First-principles data

Zr3AlGe5 (Amm2); DFT (r2SCAN); cell volume per atom 18.2 Å³ per atom
Y4BeI5 (C2/m); r²SCAN+rVV10; CIE 1976 lightness 54; a* coordinate in CIELAB color space 2; b* value 0.00; CIELAB chroma C* 2
K3Sr2NpSe6 (C2/m); r²SCAN+rVV10; formation energy -1.77 eV per atom
RhCu (Pmmn); DFT (r2SCAN); ε2^inter(0.5 eV) 113; ε2^inter(0.75 eV) 74; ε2^inter(1 eV) 63; ε2^inter(1.25 eV) 57; ε2^inter(1.5 eV) 42; ε2^inter(2 eV) 26